DFT results

At the r2SCAN+rVV10 level, a single iron atom on the (110) face of tungsten shows an adatom–W bond length (shortest) at the lowest-barrier diffusion transition state of 2.43 angstrom, a height h at the TS of the most favorable hop, above the top atom of the clean surface of 1.96 angstrom, an atoms-in-molecules (AIM) charge at the saddle point of the minimum-barrier hop of 0.06 e and an absolute Hirshfeld spin moment of the adatom at the saddle point of the easiest hop of 3.06 μB.